Computed values

PBE0-D3(BJ) on r2SCAN+rVV10 geometries run on amorphous Hf2Si2O5N2, reaction Hf-O + HF → Hf-F + H-O of one molecule with one Hf-O bond, at one 2.23 Å bond picked as typical, with the attacked Hf bonded to 3 O and 2 N, and the leaving O to 1 Si and 2 Hf at angles of 117° and 129° to the bond (remark: a learned potential made the glass) finished: calculated E_g(Γ) before the molecule arrives = 4.85 eV
PBE0-D3(BJ) on r2SCAN+rVV10 geometries run on organosilicate glass (SiCOH) with CH3/Si = 2/3 (Si27C18O45H54 model), reaction Si-O + H2S → Si-SH + H-O of one molecule with one Si-O bond, at a typical Si–O–Si linkage of 139°, breaking bond 1.62 Å, target Si bonded to 4 O, leaving O to 2 Si (remark: the glass is a bond-switching model) finished: calculated E_g(Γ) before the molecule arrives = 7.97 eV, calculated cell bandgap at the Γ point with the molecule adjacent, prior to reaction = 6.71 eV, calculated supercell bandgap at the Γ point in the transition state = 6.36 eV, calculated supercell band gap at Γ in the product state = 6.77 eV
PBE0-D3(BJ) on r2SCAN+rVV10 geometries run on B/P co-doped amorphous silica (3 B and 2 P per 14 Si, Si28B6P4O75 supercell), reaction B-O + HF → B-F + H-O of one molecule with one B-O bond, one site selected for a low-lying product, d(B–O) = 1.35 Å, ∠B–O–Si = 134°, attacked B with 3 O neighbors, leaving O with 1 B and 1 Si (remark: the glass is a bond-switching model; the attacked bond doesn't fully break) finished: calculated supercell bandgap at the Γ point in the transition state = 7.82 eV, calculated supercell band gap at Γ in the product state = 7.82 eV
r2SCAN+rVV10 run on hydrogenated a-SiCN containing 39 atom % H (Si36N22C28H54 supercell), reaction Si-H + HF → Si-F + H2 of one molecule with one Si-H bond, one site selected as typical, initial bond length 1.47 Å, attacked Si linked to 1 H and 3 N, leaving-group H to 1 Si (remark: the glass is a bond-switching model) finished: calculated E_g(Γ) before the molecule arrives = 3.94 eV, calculated cell bandgap at the Γ point with the molecule adjacent, prior to reaction = 3.98 eV, calculated supercell bandgap at the Γ point in the transition state = 3.87 eV, calculated supercell band gap at Γ in the product state = 3.97 eV
r2SCAN+rVV10 run on silicon (amorphous, hydrogenated, 10 at.% H, cell formula H12Si108), reaction Si-H + H2 → Si-H + H2 of one molecule with one Si-H bond, attack on Si at one representative 1.5 Å bond, its nearest-neighbour distances being 1.50 Å to H and 2.33, 2.35 and 2.48 Å to Si, with the outgoing H attached to 1 Si (remark: a learned potential made the glass) finished: calculated E_g(Γ) before the molecule arrives = 1.17 eV, calculated cell bandgap at the Γ point with the molecule adjacent, prior to reaction = 1.17 eV, calculated supercell bandgap at the Γ point in the transition state = 1.00 eV, calculated supercell band gap at Γ in the product state = 1.17 eV
PBE0-D3(BJ) on r2SCAN+rVV10 geometries run on silicon-rich a-SiN:H ([H] = 13 at.%, cell composition Si52N56H16), reaction Si-N + H2 → Si-H + H-N of one molecule with one Si-N bond, at one 1.79 Å bond picked as typical, with the attacked Si bonded to 1 H, 2 N and 1 Si, and the leaving N to 3 Si at angles of 108° and 115° to the bond (remark: the glass is a bond-switching model) finished: calculated E_g(Γ) before the molecule arrives = 4.08 eV, calculated cell bandgap at the Γ point with the molecule adjacent, prior to reaction = 4.04 eV, calculated supercell bandgap at the Γ point in the transition state = 4.01 eV, calculated supercell band gap at Γ in the product state = 3.92 eV
PBE0-D3(BJ) on r2SCAN+rVV10 geometries run on SiO2 in non-crystalline form, reaction Si-O + H2 → Si-H + H-O of one molecule with one Si-O bond, one bond selected for low E_TS, r = 1.62 Å, CN(attacked Si) = 4 O, CN(leaving O) = 2 Si, θ(Si–O–Si) = 132° (remark: a learned potential made the glass) finished: calculated E_g(Γ) before the molecule arrives = 8.30 eV, calculated cell bandgap at the Γ point with the molecule adjacent, prior to reaction = 8.36 eV, calculated supercell bandgap at the Γ point in the transition state = 7.96 eV, calculated supercell band gap at Γ in the product state = 8.20 eV
PBE0-D3(BJ) on r2SCAN+rVV10 geometries run on hydrogenated amorphous silicon nitride (SiN:H) with 20% H (modelled as Si44N62H26), reaction Si-H + CH3OH → Si-OCH3 + H2 of one molecule with one Si-H bond, at one 1.47 Å bond picked for a low transition state, with the attacked Si bonded to 1 H and 3 N, and the leaving H to 1 Si (remark: the glass is a bond-switching model) finished: calculated E_g(Γ) before the molecule arrives = 5.73 eV, calculated cell bandgap at the Γ point with the molecule adjacent, prior to reaction = 5.88 eV, calculated supercell bandgap at the Γ point in the transition state = 5.78 eV, calculated supercell band gap at Γ in the product state = 5.72 eV
r2SCAN+rVV10 run on Si4O5N2 in non-crystalline form, reaction Si-N + NH3 → Si-NH2 + H-N of one molecule with one Si-N bond, at one 1.84 Å bond picked for a low transition state and for a low product, with the attacked Si bonded to 3 O and 1 N, and the leaving N to 3 Si at angles of 110° and 142° to the bond (remark: a learned potential made the glass) finished: calculated E_g(Γ) before the molecule arrives = 4.25 eV
PBE0-D3(BJ) on r2SCAN+rVV10 geometries run on SiOCN (amorphous, 11 at% H, model formula Si40O40N18C10H14), reaction Si-N + H2 → Si-H + H-N of one molecule with one Si-N bond, at one 1.74 Å bond picked for a low transition state, with the attacked Si bonded to 1 O, 1 N and 2 C, and the leaving N to 1 H and 2 Si at angles of 113° and 121° to the bond (remark: the glass is a bond-switching model) finished: calculated E_g(Γ) before the molecule arrives = 6.67 eV, calculated cell bandgap at the Γ point with the molecule adjacent, prior to reaction = 6.75 eV, calculated supercell band gap at Γ in the product state = 6.59 eV
PBE0-D3(BJ) on r2SCAN+rVV10 geometries run on SiBCN (amorphous, 8 at% H, model formula Si28B24N54C8H10), reaction B-N + H2 → B-H + H-N of one molecule with one B-N bond, at one representative 1.49 Å bond, attacked B coordinated to 2 N and 1 C, leaving N coordinated to 1 B and 2 Si at 104° and 129° to that bond (remark: the glass is a bond-switching model; this glass's gap and easiest reactions may be those of defects) finished: calculated E_g(Γ) before the molecule arrives = 4.30 eV, calculated cell bandgap at the Γ point with the molecule adjacent, prior to reaction = 4.30 eV, calculated supercell bandgap at the Γ point in the transition state = 4.32 eV, calculated supercell band gap at Γ in the product state = 4.29 eV
PBE0-D3(BJ) on r2SCAN+rVV10 geometries run on Zr2Al2O7 in non-crystalline form, reaction Zr-O + H2O → Zr-OH + H-O of one molecule with one Zr-O bond, attack at the Zr of one ZrO8 unit, 2.06 Å bond taken as typical, leaving O shared by 3 Zr at 111° and 121° to this bond (remark: a learned potential made the glass; the attacked bond doesn't fully break) finished: calculated supercell band gap at Γ in the product state = 5.84 eV
PBE0-D3(BJ) on r2SCAN+rVV10 geometries run on Al2O3 in non-crystalline form, reaction Al-O + H2O → Al-OH + H-O of one molecule with one Al-O bond, attack at the Al of one AlO4 unit, 1.79 Å bond taken as typical, leaving O shared by 3 Al at 125° and 134° to this bond (remark: a learned potential made the glass) finished: calculated E_g(Γ) before the molecule arrives = 6.29 eV, calculated cell bandgap at the Γ point with the molecule adjacent, prior to reaction = 6.33 eV
r2SCAN+rVV10 run on hydrogenated amorphous silicon carbide (SiC:H) with 42% H (modelled as Si40C44H60), reaction Si-Si + HCl → Si-Cl + H-Si of one molecule with one Si-Si bond, at one 2.28 Å bond picked for a low transition state, with the attacked Si bonded to 2 C and 2 Si, and the leaving Si to 3 C and 1 Si at angles of 103°, 112° and 117° to the bond (remark: the glass is a bond-switching model) finished: calculated E_g(Γ) before the molecule arrives = 2.84 eV, calculated cell bandgap at the Γ point with the molecule adjacent, prior to reaction = 2.80 eV, calculated supercell bandgap at the Γ point in the transition state = 2.88 eV, calculated supercell band gap at Γ in the product state = 2.91 eV
PBE0-D3(BJ) on r2SCAN+rVV10 geometries run on amorphous SiOₓ with x = 1.5 (modelled as Si44O66), reaction Si-O + H2O → Si-OH + H-O of one molecule with one Si-O bond, at one 1.63 Å bond picked as typical, with the attacked Si bonded to 4 O, and the leaving O to 2 Si at an angle of 156° to the bond (remark: the glass is a bond-switching model) finished: calculated E_g(Γ) before the molecule arrives = 4.58 eV, calculated cell bandgap at the Γ point with the molecule adjacent, prior to reaction = 4.63 eV, calculated supercell bandgap at the Γ point in the transition state = 4.53 eV, calculated supercell band gap at Γ in the product state = 4.46 eV